Calculated properties

## LaIn2 in Cmmm
DFT (PBEsol) results
volume: 27.1 Å³/atom